DFT results

Rh$_3$CoGa$_4$ (P4/mmm), V$_{Co}^{0}$, 32-atom cell, from the pure elements by PBEsol -> formation energy 0.43 eV
W$_3$SnS$_4$Se$_4$ (Pm), V$_{Se}^{0}$ (site 1 of 4), 24-atom cell, from the pure elements by r2SCAN+rVV10 -> formation energy 0.91 eV
HfPd$_9$Bi$_2$ (P4/mmm), Bi$_{i}^{0}$, 24-atom cell, from the pure elements by SevenNet-l3i5 (machine-learned potential) (remark: doubtful: the cell, or its vacuum, may be too small for this result) -> formation energy 2.62 eV
CaMg2Rh (Cmcm), neutral Rh vacancy, 32-atom cell, from the pure elements by r2SCAN -> formation energy 1.48 eV
ordered Sr$_{0.75}$Ca$_{0.25}$O (Pm$\bar{3}$m), He$_{i}^{0}$, 32-atom cell, from the pure elements by PBEsol -> formation energy 1.17 eV
TaRu$_2$Rh (P4/mmm), Ru$_{Rh}^{0}$, 32-atom cell, from the pure elements by PBEsol -> formation energy 0.61 eV
Sr4MoVO8 (Cmmm), neutral Sr vacancy (site 1 of 2), 28-atom cell, from the pure elements by HSE06 (remark: doubtful: it includes the strain energy of another functional's geometry) -> formation energy 3.89 eV
Ba$_2$Al$_7$Ge (P$\bar{4}$m2), V$_{Al}^{0}$ (site 4 of 5), 40-atom cell, from the pure elements by r2SCAN -> formation energy 1.15 eV
ordered In$_{0.6}$Al$_{0.4}$N (I$\bar{4}$m2), V$_{Al}^{0}$, 50-atom cell, from the pure elements by HSE06 (remark: doubtful: it includes the strain energy of another functional's geometry) -> formation energy 9.15 eV
PdAu$_4$In (C2/m), V$_{In}^{0}$, 36-atom cell, from the pure elements by PBEsol -> formation energy 1.46 eV
Ni2AgCuAl6 (P3m1), neutral Al vacancy (next to 1 Ag, 6 Al and 4 Ni), 40-atom cell, from the pure elements by WC (remark: doubtful: it includes the strain energy of another functional's geometry) -> formation energy 2.13 eV
SnGe7C2 (I-4m2), neutral C-on-Ge antisite (site 4 of 4), 50-atom cell, from the pure elements by LDA (remark: doubtful: it includes the strain energy of another functional's geometry) -> formation energy 0.16 eV
KBiSe$_2$ (R3m), V$_{Se}^{0}$ (site 1 of 2), 28-atom cell, from the pure elements by PBEsol -> formation energy 2.04 eV
LiCaGaF$_6$ (P312), F$_{i}^{0}$, 27-atom cell, from the pure elements by SevenNet-0 (machine-learned potential) -> formation energy 0.53 eV
Zr$_4$As$_3$ (I$\bar{4}$3d), Zr$_{i}^{0}$, 28-atom cell, Zr-rich by LAK (remark: doubtful: it includes the strain energy of another functional's geometry) -> formation energy 5.87 eV
Pd$_7$SnSb$_2$ (I4/mmm), Pd$_{i}^{0}$, 30-atom cell, from the pure elements by PET-MAD-S 1.6 (machine-learned potential) -> formation energy -0.40 eV
Hf$_4$TaC$_3$N$_2$ (Cm), V$_{Hf}^{0}$ (site 2 of 4), 30-atom cell, from the pure elements by PBEsol -> formation energy 5.77 eV
Ga5NP2As2 (Imm2), neutral P vacancy, 30-atom cell, from the pure elements by r2SCAN -> formation energy 3.35 eV
CuGa$_5$ (I4/mcm), Cu$_{i}^{0}$, 24-atom cell, Cu-rich by MACE-MPA-0 (machine-learned potential) -> formation energy 0.32 eV
Nb$_2$TiC$_3$ (C2/m), V$_{C}^{0}$ (site 1 of 2), 36-atom cell, from the pure elements by TM (remark: doubtful: it includes the strain energy of another functional's geometry) -> formation energy 0.34 eV
WIr$_3$ (Pm$\bar{3}$m), Ir$_{W}^{0}$, 32-atom cell, W-rich by LDA (remark: doubtful: it includes the strain energy of another functional's geometry) -> formation energy 1.47 eV
La$_6$As$_2$P$_3$Se (P$\bar{1}$), V$_{P}^{0}$ (site 1 of 2), 36-atom cell, from the pure elements by PBEsol -> formation energy 3.72 eV
LaScGa$_2$ (Fm$\bar{3}$m), H$_{i}^{0}$, 32-atom cell, from the pure elements by rev-vdW-DF2 (remark: doubtful: it includes the strain energy of another functional's geometry) -> formation energy 0.17 eV
Ag$_2$CdSiSeTe$_3$ (Cm), V$_{Si}^{0}$, 32-atom cell, from the pure elements by r2SCAN -> formation energy 2.63 eV